Calculated properties

At the r²SCAN+U level, Mn3FeO8 (space group P63mc) shows a mean atoms-in-molecules (AIM) charge on Mn of 2.00 e, a mean atoms-in-molecules (AIM) charge on Fe of 1.98 e and a mean atoms-in-molecules (AIM) charge on O of -1.00 e.
According to DFT (r2SCAN), ReGe2 (space group C2/m, no. 12) has a mean atoms-in-molecules (AIM) charge on Re of -0.18 e and a mean atoms-in-molecules (AIM) charge on Ge of 0.09 e.
At the DFT (r2SCAN) level, KYb(NH2)4 (space group C2/c) shows a mean atoms-in-molecules (AIM) charge on K of 0.84 e, a mean atoms-in-molecules (AIM) charge on Yb of 2.10 e, a mean atoms-in-molecules (AIM) charge on N of -1.37 e and a mean atoms-in-molecules (AIM) charge on H of 0.32 e.
At the DFT (r2SCAN) level, FePd15Bi4 (space group P4/mmm) shows a mean atoms-in-molecules (AIM) charge on Fe of 0.82 e, a mean atoms-in-molecules (AIM) charge on Pd of -0.23 e and a mean atoms-in-molecules (AIM) charge on Bi of 0.66 e.
At the DFT (r2SCAN) level, Sc6GeAs2S3 (space group C2/m) shows a mean atoms-in-molecules (AIM) charge on Sc of 1.66 e, a mean atoms-in-molecules (AIM) charge on Ge of -1.85 e, a mean atoms-in-molecules (AIM) charge on As of -1.75 e and a mean atoms-in-molecules (AIM) charge on S of -1.52 e.
According to DFT (r2SCAN), orthorhombic lithium ditellurite has a mean atoms-in-molecules (AIM) charge on Li of 0.90 e, a mean atoms-in-molecules (AIM) charge on Te of 2.36 e and a mean atoms-in-molecules (AIM) charge on O of -1.30 e.
According to DFT (r2SCAN), ScMgAg4 (space group Cmmm, no. 65) has a mean atoms-in-molecules (AIM) charge on Sc of 1.57 e, a mean atoms-in-molecules (AIM) charge on Mg of 1.57 e and a mean atoms-in-molecules (AIM) charge on Ag of -0.78 e.
According to DFT (r2SCAN), CaMg2BiN (space group P4/mmm, no. 123) has a mean atoms-in-molecules (AIM) charge on Ca of 1.36 e, a mean atoms-in-molecules (AIM) charge on Mg of 1.63 e, a mean atoms-in-molecules (AIM) charge on Bi of -2.22 e and a mean atoms-in-molecules (AIM) charge on N of -2.40 e.
According to r²SCAN+rVV10, BaMgCdBr6 (space group P-31c, no. 163) has a mean atoms-in-molecules (AIM) charge on Ba of 1.60 e, a mean atoms-in-molecules (AIM) charge on Mg of 1.72 e, a mean atoms-in-molecules (AIM) charge on Cd of 1.11 e and a mean atoms-in-molecules (AIM) charge on Br of -0.74 e.
According to DFT (r2SCAN), Sc3IrGa2Al3 (space group P-62m, no. 189) has a mean atoms-in-molecules (AIM) charge on Sc of 1.54 e, a mean atoms-in-molecules (AIM) charge on Ir of -4.33 e, a mean atoms-in-molecules (AIM) charge on Ga of -2.30 e and a mean atoms-in-molecules (AIM) charge on Al of 1.44 e.
At the DFT (r2SCAN) level, La6RuAg2 (space group P21/c) shows a mean atoms-in-molecules (AIM) charge on La of 0.78 e, a mean atoms-in-molecules (AIM) charge on Ru of -1.67 e and a mean atoms-in-molecules (AIM) charge on Ag of -1.51 e.
At the DFT (r2SCAN) level, ordered Zr0.5Ti0.5O2 (space group P2/c, no. 13) shows a mean atoms-in-molecules (AIM) charge on Zr of 2.71 e, a mean atoms-in-molecules (AIM) charge on Ti of 2.34 e and a mean atoms-in-molecules (AIM) charge on O of -1.26 e.
According to DFT (r2SCAN), trirubidium hydrogen diselenate (Rb3HSe2O8) (space group C2/c, no. 15) has a mean atoms-in-molecules (AIM) charge on Rb of 0.90 e, a mean atoms-in-molecules (AIM) charge on H of 0.63 e, a mean atoms-in-molecules (AIM) charge on Se of 2.93 e and a mean atoms-in-molecules (AIM) charge on O of -1.15 e.
At the DFT (r2SCAN) level, Sr2Cu2Al3 (space group C2/m, no. 12) shows a mean atoms-in-molecules (AIM) charge on Sr of 1.24 e, a mean atoms-in-molecules (AIM) charge on Cu of -1.71 e and a mean atoms-in-molecules (AIM) charge on Al of 0.31 e.
According to DFT (r2SCAN), Y2SiAs (space group Cmcm, no. 63) has a mean atoms-in-molecules (AIM) charge on Y of 1.68 e, a mean atoms-in-molecules (AIM) charge on Si of -1.44 e and a mean atoms-in-molecules (AIM) charge on As of -1.92 e.
At the DFT (r2SCAN) level, Pd3Cd2In2 (space group R-3m) shows a mean atoms-in-molecules (AIM) charge on Pd of -0.61 e, a mean atoms-in-molecules (AIM) charge on Cd of 0.31 e and a mean atoms-in-molecules (AIM) charge on In of 0.61 e.